Simulation summary

Calculations on monoclinic C$_8$H$_{10}$MnN$_4$O$_6$ (P2$_1$/c) with r²SCAN+rVV10 shifted to the HSE06 gap yield a threshold energy for direct absorption of 1 per micrometer of 4.19 eV, a theoretical absorption onset energy minus bandgap of 0.20 eV, a threshold energy for direct absorption of 10 per micrometer of 6.17 eV, a direct absorption coefficient at 589 nm of 0.00 per μm and an ideal solar cell efficiency for a 0.5 μm thick absorber with direct absorption only of 0.0 %.
Calculations on monoclinic Ru$_2$Y$_5$O$_{12}$ (C2/m) with r2SCAN yield a B/G of 2.17, a speed of longitudinal sound waves of 7.01 km s⁻¹, a shear sound velocity of 3.75 km s⁻¹, a Debye-averaged speed of sound of 4.19 km s⁻¹, a Debye characteristic temperature of 530 K and a lower limit of lattice thermal conductivity of 1.5 W/(m·K).